Computed values

Task: estimate the DFT (LDA) result for Zn3STe2 in I212121.
Answer: density of states within about 0.4 eV of the Fermi level 0.064 states/eV per atom

Q: What does DFT-HSE06 give for SbGaNAs in Pmm2, #25 (remark: doubtful)?
A: The density of states within about 0.4 eV of the Fermi level is 0.218 states/eV per atom.

Q: What does DFT (LDA) give for Ta₃WB₄ in Cm, #8 (atomic ordering with Cm symmetry)?
A: The density of states within about 0.4 eV of the Fermi level is 0.284 states/eV per atom.

Q: What does DFT-r2SCAN give for Cu4AlInS6 in Cm?
A: The density of states within about 0.4 eV of the Fermi level is 0.520 states/eV per atom.

Task: estimate the DFT-PBEsol result for IrPtRh4Ni2Al8 in Imm2 (-1.5% uniaxial strain along [001]).
Answer: density of states within about 0.4 eV of the Fermi level 0.475 states/eV per atom, energy relative to the unstrained cell 2.179 meV/atom and uniaxial stress, positive in tension -3.398 GPa

Q: What does DFT-r2SCAN give for Cr₄BC in P4/mbm, #127?
A: The density of states within about 0.4 eV of the Fermi level is 0.776 states/eV per atom, the shear modulus (Hill average) is 177.3 GPa, the Young's modulus (Hill average) is 450.2 GPa, the elastic constant C11 is 565.8 GPa, the elastic constant C12 is 196.4 GPa and the elastic constant C13 is 225.1 GPa.

Task: estimate the DFT-PBEsol result for TaCoGe in P4₂/mmc, #131.
Answer: density of states within about 0.4 eV of the Fermi level 0.688 states/eV per atom and energy relative to the F-43m order 364.9 meV/atom

Q: What does WC give for Ru₂SiGe in Fm3̄m, #225?
A: The density of states within about 0.4 eV of the Fermi level is 0.213 states/eV per atom.

Task: estimate the vdW-DF3-opt1 result for Ta6CrMo5 in Immm.
Answer: density of states within about 0.4 eV of the Fermi level 0.811 states/eV per atom

Task: estimate the LDA (VWN) result for Hf4Ir3RhPt4Zn4 in P-43m.
Answer: density of states within about 0.4 eV of the Fermi level 0.538 states/eV per atom

Q: What does HSEsol give for Sc₂Ni₂Ge₃ in Cmcm, #63 (biaxially strained by -1.5% in the (001) plane)?
A: The density of states within about 0.4 eV of the Fermi level is 0.333 states/eV per atom.

Q: What does DFT-PBEsol give for Pd₂PtCd₂Se₈ in C2/m, #12?
A: The density of states within about 0.4 eV of the Fermi level is 0.335 states/eV per atom.

Q: What does r2SCAN-L give for Sn₅HgSe₆ in C2/m, #12?
A: The density of states within about 0.4 eV of the Fermi level is 0.280 states/eV per atom.

Task: estimate the MGGAC result for Hf3VS2Se6 in P3m1.
Answer: density of states within about 0.4 eV of the Fermi level 0.217 states/eV per atom, spin polarisation near the Fermi level 65.76 % and largest spin moment on one atom 1.528 μB

Task: estimate the r2SCAN+D3(BJ)+SOC result for Ba₂Nb₅O₉ in P4/mmm, #123 (biaxially strained by +2.25% in the (100) plane, cell otherwise fixed).
Answer: density of states within about 0.4 eV of the Fermi level 0.181 states/eV per atom, energy relative to the unstrained cell 18.56 meV/atom and mean in-plane stress, positive in tension 9.345 GPa

Task: estimate the mTASK result for Pb5Si4C3 in Pm (at 1 GPa).
Answer: density of states within about 0.4 eV of the Fermi level 0.202 states/eV per atom

Task: estimate the r2SCAN+SOC result for AgAuIn₄ in Amm2, #38.
Answer: density of states within about 0.4 eV of the Fermi level 0.331 states/eV per atom

Q: What does DFT (LDA) give for ZrCo₂SiGe in I4mm, #107?
A: The density of states within about 0.4 eV of the Fermi level is 0.670 states/eV per atom.

Q: What does HSEsol give for Gd₂Cu₂S₅ in P4₂/m, #84?
A: The density of states within about 0.4 eV of the Fermi level is 0.171 states/eV per atom, the spin polarisation near the Fermi level is 8.30 % and the largest spin moment on one atom is 7.003 μB.

Q: What does DFT-r2SCAN give for Ag₃Rh₃Co₆Al₄ in Cm, #8?
A: The density of states within about 0.4 eV of the Fermi level is 0.541 states/eV per atom, the spin polarisation near the Fermi level is -43.89 % and the largest spin moment on one atom is 2.048 μB.

Task: estimate the DFT-HSE06 result for Nb₅Ge₃ in I4/mcm, #140 (biaxially strained by +1% in the (100) plane, cell otherwise fixed).
Answer: density of states within about 0.4 eV of the Fermi level 0.354 states/eV per atom, energy relative to the unstrained cell 4.909 meV/atom and mean in-plane stress, positive in tension 4.623 GPa

Task: estimate the DFT-PBEsol result for ScHf₂Fe₉ in R3̄m, #166.
Answer: density of states within about 0.4 eV of the Fermi level 1.054 states/eV per atom, spin polarisation near the Fermi level -6.91 % and largest spin moment on one atom 1.794 μB

Task: estimate the DFT-r2SCAN result for Rh3Ni3Ru2Al8 in P4/mmm.
Answer: density of states within about 0.4 eV of the Fermi level 0.327 states/eV per atom

Task: estimate the OFR2 result for NbAu in Pnma.
Answer: density of states within about 0.4 eV of the Fermi level 0.808 states/eV per atom